Simulation summary

| Formula | Symmetry | Theory | Bulk modulus [GPa] |
|---|---|---|---|
| PbAl₂SnO₆ | R3 | MACE-MPA-0+D3(BJ) (machine-learned potential) | 167 |